First-principles data

| formula | space group | case | method | longest distance from Gd to its first shell of neighbours [Å] | mean transverse strain [%] |
|---|---|---|---|---|---|
| Gd4PtHg2Ga | Pmmm | -2.25% uniaxial strain along [010] | DFT (PBEsol) | 3.626 | 0.832 |